Bi3Sb2Br15 [Cmc21] by r²SCAN+rVV10 => crystallographic density Dx 5.45 g/cm^3, ΔE vs. competing phases 11 meV per atom, atomization energy per atom 2.52 eV atom⁻¹